DD-RSH-CAM predicts that a phosphorus atom occupying an antimony lattice site in rhombohedral antimony tritelluride in #166 has a nearest-neighbour P–Te distance, charge state 0 of 2.60 Å and an off-center displacement of P (charge state 0) of 0.15 Å.